DFT results

3C-silicon carbide (F-43m), C-site Cd (Cd<sub>C</sub>), 1×10²⁰ cm⁻³ of defects in the +4 charge state, neglecting phonon-carrier scattering by PBEsol (partly with r2SCAN force constants) + T-matrix and Boltzmann transport (remark: the same calculation in r2SCAN missed its lab check on dopants that give free carriers; the defect's scattering is probably a little low; from a small supercell, whose images affect the defect strongly) => reduction in lattice thermal conductivity at 300 K 69 %, extra thermal resistivity at T = 300 K 4.6 m K/kW
β-silicon nitride, N-site C (C<sub>N</sub>), N site at Wyckoff 2c (3-fold axis), q = -1, without phonon–carrier scattering, defect density 1e20 cm⁻³, orientational average by HSE06 (partly with r2SCAN force constants) + T-matrix and Boltzmann transport (remark: the same calculation in r2SCAN missed its lab check on dopants that give free carriers; the defect's scattering is probably a little low; the change in the bonds probably reaches beyond the atoms calculated; this method makes the pure crystal's conductivity far too high; a defect's relative effect may be much too large) => reduction in lattice thermal conductivity at 300 K 12 %
wurtzite aluminum nitride (P6<sub>3</sub>mc), N-site H (H<sub>N</sub>), direction-averaged, neutral vacancy-interstitial-type complex with hydrogen off-center, concentration 1x10^20 cm^-3 by PBEsol (partly with r2SCAN force constants) + T-matrix and Boltzmann transport (remark: the same calculation in r2SCAN missed its lab check) => reduction in lattice thermal conductivity at 300 K 60 %, extra thermal resistivity at T = 300 K 4.8 m K/kW
B3 aluminum arsenide, As-site S (S<sub>As</sub>), 1×10²⁰ cm⁻³ of defects in the +1 charge state, neglecting phonon-carrier scattering by r2SCAN + T-matrix and Boltzmann transport (remark: this method missed its lab check on dopants that give free carriers; the defect's scattering is probably a little low) => reduction in lattice thermal conductivity at 300 K 39 %, extra thermal resistivity at T = 300 K 6.3 m K/kW
zincblende gallium(III) phosphide, P-site O (O<sub>P</sub>), 1×10²⁰ cm⁻³ of defects in the -1 charge state, neglecting phonon-carrier scattering by PBEsol (partly with r2SCAN force constants) + T-matrix and Boltzmann transport (remark: the same calculation in r2SCAN missed its lab check on dopants that give free carriers; the defect's scattering is probably a little low; from a small supercell, whose images affect the defect strongly) => reduction in lattice thermal conductivity at 300 K 58 %, extra thermal resistivity at T = 300 K 14 m K/kW
α-aluminum oxide, Al-site Ca (Ca<sub>Al</sub>), direction-averaged, q = -1, n<sub>def</sub> = 1e20 cm⁻³, carrier-phonon scattering not included by HSE06 (partly with r2SCAN force constants) + T-matrix and Boltzmann transport (remark: the same calculation in r2SCAN missed its lab check on dopants that give free carriers; the defect's scattering is probably a little low) => reduction in lattice thermal conductivity at 300 K 19 %, extra thermal resistivity at T = 300 K 6.2 m K/kW
c-silicon, substitutional Pt impurity (Pt<sub>Si</sub>), charge state +1, 1 unpaired electron, free-carrier scattering neglected, defect concentration 1 × 10²⁰ cm⁻³ by HSE06 (partly with r2SCAN force constants) + T-matrix and Boltzmann transport (remark: the same calculation in r2SCAN missed its lab check on dopants that give free carriers; leaves out scattering by the defect's spin or reorientation; rough, as its electronic state depends on the k-points) => reduction in lattice thermal conductivity at 300 K 76 %, extra thermal resistivity at T = 300 K 19 m K/kW
zincblende Ge<sub>0.5</sub>Si<sub>0.5</sub>, Ge-site Bi (Bi<sub>Ge</sub>), modeled as ordered, q = +1 defects at 1E20/cm³, no phonon scattering by electrons or holes by PBEsol (partly with r2SCAN force constants) + T-matrix and Boltzmann transport (remark: the same calculation in r2SCAN missed its lab check on dopants that give free carriers; the real, disordered material conducts heat much less well) => reduction in lattice thermal conductivity at 300 K 63 %, extra thermal resistivity at T = 300 K 16 m K/kW